interstitial H near the Si3N4/Al0.25Ga0.75N interfaces on both polar faces, 5.8 Å into the Al0.25Ga0.75N from interface 2, the N face, (000-1), of Al0.25Ga0.75N against Si3N4, bonded to 1 N at charge +1, bonded to 3 Al at charge -1 by HSE06 (remark: one site in one model; one charge is only metastable; the H stays a proton, with its electrons on the stack's own atoms; this method missed its lab check; includes rebonding) → vertical CTL from q = 0 to q = +1 with respect to the Al0.25Ga0.75N VBM 2.67 eV, ionic relaxation energy in charge state +1 after a vertical transition from charge state 0 1.99 eV, mass-weighted atomic displacement on charge capture or emission, ΔQ (+1/0) 5.2 amu^½ Å